DFT results

| Formula | Case | Functional | Energy of the slab's highest occupied state with respect to vacuum prior to reaction [eV] | Position of the initial slab's lowest empty electronic state relative to E_vac [eV] | Change in outward electric dipole moment per cell on forming the activated complex from the unreacted surface [e Å] |
|---|---|---|---|---|---|
| α-cristobalite SiO2(101) with a single-silanol surface concentration of 4.9 × 10¹⁴ cm⁻² | reaction Ge-O-H* + InMe3 → Ge-O-InMe2* + CH4 (next cycle's ligand exchange; following O-H* + GeCl4 → O-GeCl3* + HCl and then O-GeCl3* + H2O → O-GeCl2(OH)* + HCl and then O-GeCl2(OH)* + H2O → O-GeCl(OH)2* + HCl and then O-GeCl(OH)2* + H2O → O-Ge(OH)3* + HCl; the grafted Ge is bonded to one O of the surface), computational cell spanning 1.63 nm^2 | r²SCAN+rVV10 | -8.07 | -1.61 | 0.04 |